La$_{2}$Ni$_{4}$Sb$_{2}$CN (C2/m)
functional: DFT (r2SCAN)
average nearest-neighbor distance around N (CN = 2): 1.906 Å
average nearest-neighbor distance around C (CN = 2): 1.757 Å